When NbSnS2Se2 (P-3m1) is calculated with vdW-DF3-opt1, the mean atomic volume is 22 Å^3/atom.